Compound  Symmetry  Case  Theory  Remark  Result
ZrPdGe  Pnma  (001) surface, 11.5 Å film  r²SCAN  -  mean distance to the nearest neighbour 2.617 Å; distance between the film's outermost nuclei 10.16 Å; shortest distance between two atoms 2.516 Å
akimotoite (magnesium metasilicate)  No. 148  Re replacing Mg (Re$_{Mg}$), on 1 of 14 sublattice sites  GGA-PBEsol  doubtful: differences from other cells or methods may come from unequal k-meshes, smearings or other settings  largest spin moment on one atom 0.569 μB